DFT (PBEsol) predicts that cation–anion codoped Pca2₁ HfO2 (Al on 12.5% of cation sites, F on 6.25% of anion sites) (fully relaxed (zero stress), one Hf28Al4O60F4 SQS realization, single ferroelectric domain, Voigt axes 1 ∥ long lattice vector and 3 ∥ P counted from fluorite) (remark: not checked against measurements; a more distorted form of the stress-free polar phase is lower; uncertain, as one strain is very soft) has a piezoelectric coefficient d33 of -1.5 pm/V, a piezoelectric coefficient d31 of -9.7 pm/V, a piezoelectric coefficient d32 of -2.0 pm/V, a piezoelectric coefficient d15 of -9.2 pm/V and a piezoelectric coefficient d24 of 6.0 pm/V.
hybrid DFT (HSE06) predicts that Lu-substituted wurtzite Al0.83Sc0.17N (12.5% cation-site substitution) (σ = 0, monodomain, single SQS configuration, Al34Sc8Lu6N48) (remark: the same calculation in r2SCAN+rVV10 missed its lab check) has a piezoelectric coefficient d33 of 17.8 pm/V, a piezoelectric coefficient d31 of -6.7 pm/V, a piezoelectric coefficient d15 of -2.5 pm/V and an effective piezoelectric coefficient d33,f of a clamped film along c of 10.17 pm/V.
DFT (PBEsol) gives layer-ordered wurtzite GaN with Sc on 41.7% of cation sites, all in every second (0001) cation layer (fully relaxed Ga28Sc20N48 supercell, single-domain) (remark: the same calculation in r2SCAN+rVV10 missed its lab check) a piezoelectric coefficient d33 of 11.2 pm/V, a piezoelectric coefficient d31 of -4.4 pm/V, a piezoelectric coefficient d15 of -5.3 pm/V and an effective piezoelectric coefficient d33,f of a clamped film along c of 6.52 pm/V.
hybrid DFT (HSE06) predicts that La-substituted wurtzite AlN (25% cation-site substitution) (σ = 0, monodomain, single SQS configuration, Al36La12N48) (remark: the same calculation in r2SCAN+rVV10 missed its lab check) has a piezoelectric coefficient d33 of 6.9 pm/V, a piezoelectric coefficient d31 of -3.8 pm/V, a piezoelectric coefficient d15 of -8.7 pm/V and an effective piezoelectric coefficient d33,f of a clamped film along c of 4.09 pm/V.